{"compound": "amorphous In-Ga mixed oxide with a molar In-to-Ga ratio of 2:1", "system": "O atom (bonded to 2 In and 1 Ga; 3.67 Å from the defect) at interstitial H (charge +1; as a hydroxyl; nearest metals In at 2.6 Å, Ga at 2.6 Å, In at 2.7 Å, In at 2.8 Å and In at 3.5 Å)", "method": "r2SCAN", "remark": "such values missed their lab check; a learned potential made the glass; the sign means little, as η is near 1", "quadrupole coupling C_Q of ¹⁷O [MHz]": -6.02, "field-gradient asymmetry η": 0.93}
{"compound": "GaN", "space_group": "P6_3mc", "system": "periodically ordered alloy containing 1 Al_Ga per 8 Ga lattice sites, wurtzite, charge-neutral Ga7AlN8 supercell, space group P3m1, uniaxial tension along [0001], other stress components relaxed", "method": "PBEsol", "true tensile stress (at 14% tensile strain) [GPa]": 34.5, "true tensile stress (at 14.6% tensile strain) [GPa]": 34.4, "true tensile stress (at 15% tensile strain) [GPa]": 34.0, "true tensile stress (at 15.6% tensile strain) [GPa]": 33.6, "true tensile stress (at 16.2% tensile strain) [GPa]": 32.6, "true tensile stress (at 17.5% tensile strain) [GPa]": 26.7}
{"compound": "alpha-Al2O3", "space_group": "R-3c", "system": "Te_O defect, μ_tot(q = +5) = 1 μB, μ_tot(q = +4) = 0 μB, q = +4 in a metastable atomic configuration", "method": "HISS", "remark": "it has rearranged away from the named sites; an unsure charge correction; such barriers missed their lab check, and real ones can be far lower", "classical capture barrier from the configuration-coordinate curves (hole capture at charge +4) [eV]": 0.23, "Marcus capture barrier (hole capture at charge +4) [eV]": 0.21}
{"compound": "Ni impurity in the Σ17 (410)/[001] symmetrical tilt grain boundary of fcc Cu", "system": "Cu-site substitution at the loosest site, GB area per solute 0.79 nm²", "method": "r2SCAN", "remark": "this method missed its lab check", "segregation energy from a substitutional site in bulk Cu (negative if bound) [eV]": 0.25}